1. rhombohedral Co15La2Ni2 (No. 166), double counting: fixed, bands: pbesol, kelvin: 600: PBEsol+DMFT at 600 K with a fixed double counting, paramagnetic charge gap of the paramagnetic DMFT solution 0.0 eV, DMFT mass enhancement 1/Z 2.20, electronic specific heat coefficient γ per formula unit from dynamical mean-field theory 363.2 mJ/(mol K²), maximum persistent local magnetic moment along one axis in the paramagnetic state (DMFT) 0.83 Bohr magnetons, largest equal-time local moment along one axis in DMFT 1.62 Bohr magnetons